Computed values

Formula, Symmetry, Functional, Remark, Formation energy per atom [eV atom⁻¹], experiment
TiZnSn, P63/mmc, r2SCAN, -, -0.12, -
K2Cd, P6/mmm, LDA, -, 0.12, -
BaSn, P6_3/mmc, HSE06, doubtful: it includes the strain energy of another functional's geometry, -0.52, -
Sr2Ni3O5, Cmmm, LDA, doubtful: it includes the strain energy of another functional's geometry, -1.91, -
Ti7Co, Im-3m, r2SCAN, -, 0.08, -
Ti2InN, R3m, HSE06, doubtful: it includes the strain energy of another functional's geometry, -1.15, -
Cs2PtCl4IBr, I4mm, HSE06, doubtful: it includes the strain energy of another functional's geometry, -1.28, -
Ba2PbBr3I3, P3, r2SCAN, -, -1.99, -
Hg2CaGe, Fm-3m, OFR2, -, -0.26, -
Mg3Zn2Te5, Cm, PET-OMat-S (machine-learned potential), -, -0.71, -
PuH3, P6_3/mmc, PBEsol, -, -0.47, PuH3 (phase not stated): formation enthalpy = -33 kcal/mol (298 K)
TiNiGe, P-62m, TM, doubtful: it includes the strain energy of another functional's geometry, -0.75, -